First-principles data

C₂F₆Hg₂O₆S₂ in P-1, at a pressure of 1.5 GPa / r²SCAN+D4 (remark: doubtful) / electron effective mass m* 6.16 mₑ
C₂₀H₁₀N₂ in P-1, at a pressure of 4 GPa / r²SCAN+D3(BJ) (remark: without LO-TO splitting) / highest optical phonon frequency at Γ 3268 cm-1
AsCuNa₂O₄ in P1 / HSE06 (remark: doubtful) / calculated bandgap 2.13 eV
CoF₄Rb₂ in I4/mmm, magnetic ordering: ferromagnetic / PBEsol / mean atomic volume 16.4 Å^3/atom
C₁₄F₈S₂ in P2₁/c / rVV10 / mean atomic volume 12.8 Å^3/atom
RhV in Cmmm, uniaxial [010] strain of -1.5% / LDA / calculated bandgap 0.00 eV
NiOsPtRh in Pmmm / PBEsol / electronic DOS in a window of about ±0.2 eV centered on the Fermi energy 1.446 states/eV per atom / avg. Fermi velocity v_F 3.083 10⁵ m/s
Cs2PtBi2 in Cmcm, on the lattice of Cs2PtSb2 / HSE06 / calculated E_g^dir 1.006 eV